When Pb2SnZnSe4 (P4/mmm) (on the lattice of Pb2SnZnS4) is calculated with DFT-r2SCAN, the average DOS within approximately ±0.2 eV of the Fermi level is 0.069 states/eV per atom.
When BeCdHgSe3 (P3m1, #156) is calculated with DFT-HSE06, the electron effective mass m* is 0.11 mₑ.
When Ta6InBi (Pm-3, #200) is calculated with DFT-PBEsol, the average DOS within approximately ±0.2 eV of the Fermi level is 1.209 states/eV per atom.
When ZnAsP (R3m) is calculated with DFT-HSE06, the calculated electronic band gap is 0.00 eV.
When Ti3NbC2N2 (R3m) (-3% uniaxial strain along [11-20]) is calculated with DFT-PBEsol, the average DOS within approximately ±0.2 eV of the Fermi level is 0.356 states/eV per atom, the E(ε) − E(0) is 13.41 meV/atom and the applied uniaxial stress (σ > 0 for tension) is -14.64 GPa.
When AsNiO3 (Pnma, #62) is calculated with DFT-r2SCAN (remark: not the ground state), the average DOS within approximately ±0.4 eV of the Fermi level is 0.273 states/eV per atom, the spin polarisation in the vicinity of the Fermi level is -4.68 % and the largest on-site spin moment is 1.587 Bohr magnetons.
We ran DFT-r2SCAN on Cd2Zn3S2Te3 (R3m, #160) and found that its directionally averaged hole effective mass (harmonic mean) is 0.292 mₑ.
When BeHg3S4 (P-43m, #215) (0.5 GPa) is calculated with DFT-HSE06, the electron effective mass m* is 0.14 mₑ.